Calculated properties

r2SCAN run on ZnSnTeO6 (space group P321) finished: optical permittivity ε_opt = 4.02, vibrational part of the static dielectric constant = 8.04, real part of the refractive index = 2.00, birefringence magnitude = 0.085, R (below E_g) = 0.112, α_e = 12.4 Å³ per formula unit
HSE06+SOC run on KNaThF6 (space group P-3, #147), valence-band holes (remark: The holes are so heavy that they may hop rather than move in bands, which the calculation assumes) finished: Seebeck coefficient at room temperature and a carrier concentration of 1e+18 cm⁻³ = 818 uV/K, Seebeck coefficient at room temperature and a carrier concentration of 1e+19 cm⁻³ = 620 uV/K, Seebeck coefficient at room temperature and a carrier concentration of 1e+20 cm⁻³ = 422 uV/K, Seebeck coefficient at room temperature and a carrier concentration of 1e+21 cm⁻³ = 224 uV/K
r2SCAN+rVV10 run on BaCa2SbP (space group P4mm, #99), at T = 600 K finished: κ_L along a = 1.5 W m-1 K-1, κ_L,b = 1.5 W m-1 K-1, κ_L along c = 0.79 W m-1 K-1
r2SCAN run on AgGaSeS (space group Cc, #9) finished: maximum polar LO phonon wavenumber = 374 cm⁻¹
PBEsol on HSE06 bands run on α-boron, valence-band holes (remark: Along at least one direction, the mobility isn't converged; The power factor isn't converged with the carriers' mesh of wavevectors) finished: carrier drift mobility in the a direction at room temperature = 9900 cm2/V·s, c-axis drift mobility (300 K) = 1100 cm2/V·s
r2SCAN run on ordered Ba0.5Ca0.5Ga2O4 (space group P-31m, #162) finished: √⟨u_c²⟩ of O at 298 K = 0.102 Å, root-mean-square displacement of oxygen perpendicular to the c axis at 298 K = 0.132 Å
r2SCAN+U run on SrCoGe2O6 (space group C2/c), at 300 K finished: ω at 50% κ_ph accumulation = 57 cm⁻¹, ω at 90% κ_ph accumulation = 174 cm⁻¹
r2SCAN run on BaMg2OsH8 (space group P42/mmc) (remark: has imaginary modes) finished: min. phonon freq. (imag. as negative) = -32 cm⁻¹, phonon cutoff frequency = 2077 cm⁻¹
HSE06 run on Lu(SeO3)Cl (space group Pnma) finished: optical permittivity ε_opt = 3.13, real part of the refractive index = 1.77, birefringence magnitude = 0.090, R (below E_g) = 0.077, α_e = 10.6 Å³ per formula unit
r2SCAN run on Mg2AlO2(BO3) (space group Pbam, #55) finished: specific heat capacity at constant volume c_V (T = 298 K) = 0.852 J/(g K)
r2SCAN run on Gd2MgIrO6 (space group P2_1/c, #14) finished: rms atomic displacement of gadolinium per Cartesian direction at 0 K = 0.032 Å, rms atomic displacement of magnesium per Cartesian direction at 0 K = 0.047 Å, rms atomic displacement of iridium per Cartesian direction at 0 K = 0.025 Å, rms atomic displacement of oxygen per Cartesian direction at 0 K = 0.055 Å
r2SCAN run on RbCON4H (space group P-1, #2) finished: Fröhlich α (electrons) = 10.6, Fröhlich polaron coupling constant for holes = 16.6, average longitudinal optical (LO) phonon energy = 27 meV